Calculated properties

Q: What does r²SCAN+U give for MnNa4O4 (P-1)?
A: The zz component of the Mn electric-field-gradient tensor in its principal axis system is 5.07 ×10²¹ V/m², the Mn quadrupolar asymmetry parameter ηQ is 0.95, the Mn quadrupolar coupling magnitude is 40.4 MHz and the highest nuclear quadrupole resonance frequency of manganese is 10.8 MHz.

Q: What does DFT-r2SCAN give for AlMgLa14 (P4/mmm)?
A: The zz component of the Mg electric-field-gradient tensor in its principal axis system is 0.16 ×10²¹ V/m², the Mg quadrupolar asymmetry parameter ηQ is 0.00, the Mg quadrupolar coupling magnitude is 0.764 MHz, the highest nuclear quadrupole resonance frequency of magnesium is 0.229 MHz, the zz component of the Al electric-field-gradient tensor in its principal axis system is 0.24 ×10²¹ V/m² and the Al quadrupolar asymmetry parameter ηQ is 0.00.